DFT results

formula, system, method, zero-point correction to the activation barrier (from the adsorbed state) [eV], zero-point correction to the transition-state energy (relative to the separated reactants) [eV], zero-point correction to the co-adsorption energy of both molecules before reaction [eV], zero-point correction to the reaction energy (from the separated reactants to the separated products) [eV]
silicon (100) surface in the 2×1 reconstruction with one hydrogen atom at each end of every dimer, "etch step (*O)2(*SiH)SiF + HF(g) + H2O(g) → (*O)(*SiH)SiF2 + *OH + H2O(g) (HF breaking the Si-O back bond, with H2O as the proton's relay; O inserted in two of its back bonds), 1.18 nm² supercell", r2SCAN+rVV10, -0.03, 0.14, 0.16, 0.10